First-principles data

Q: What does DFT (r2SCAN) give for Sn3CuAu2 [R-3c]?
A: The formation energy is -0.1 eV per atom.

Q: What does DFT (PBEsol) give for MnMgSe2 [P-4m2]?
A: The magnetic moment is 1.2 μB per atom.

Q: What does RPA@r²SCAN give for FeV3Ti2 [R-3m]?
A: The formation energy is -0.1 eV per atom.

Task: estimate the DFT (PBEsol) result for SnNiPd [P4/nmm].
Answer: volume 16 Å³ per atom